Computed values

| Compound | Symmetry | Case | Functional | Remark | E_f [eV] |
|---|---|---|---|---|---|
| MgAgZn2 | I-4m2 | Ag_Mg^0, 32-atom supercell, elemental reference states | PET-MAD-S 1.6 (machine-learned potential) | - | 0.3 |
| SrMg2ScAu4 | R-3m | V_Mg^0, 32-atom supercell, elemental reference states | DFT (r2SCAN) | - | 1.6 |
| beta-CaB2H8 | P42/m | V_H^0 (site 3 of 3), 44-atom supercell, elemental reference states | WC | doubtful: it includes the strain energy of another functional's geometry | 2.0 |
| Ti4Pt3NiGe4 | R3m | neutral Ti vacancy (site 3 of 4), 36-atom cell, from the pure elements | r²SCAN+rVV10 | doubtful: it includes the strain energy of another functional's geometry | 4.6 |
| SnZrO3 | R-3 | neutral O vacancy, 40-atom cell, from the pure elements | optB88-vdW | doubtful: it includes the strain energy of another functional's geometry | 5.7 |
| YAgPd6O8 | Pm-3 | V_Pd^0, 32-atom supercell, elemental reference states | DFT-PBEsol | - | 1.2 |
| ScTaRuIr | F-43m | Ru_Sc^0, 32-atom supercell, elemental reference states | DFT (LDA) | doubtful: it includes the strain energy of another functional's geometry | 1.9 |
| NbW2Mo3 | Cmmm | Mo_W^0, 36-atom supercell, elemental reference states | DFT-PBEsol | - | 0.0 |
| SrZrTeO6 | P312 | V_O^0, 27-atom supercell, elemental reference states | DFT (r2SCAN) | - | 3.3 |
| Zr4SnS8 | R-3m | Zr_i^0, 26-atom supercell, elemental reference states | hybrid DFT (HSE06) | doubtful: it includes the strain energy of another functional's geometry | -0.5 |
| Ga2NP | Cm | Ga_P^0 (site 2 of 2), 32-atom supercell, elemental reference states | DFT (r2SCAN) | doubtful | 2.5 |
| Rh2ZnIn2 | P4/mbm | neutral In vacancy, 30-atom cell, from the pure elements | PET-OMAD-S (machine-learned potential) | - | 2.2 |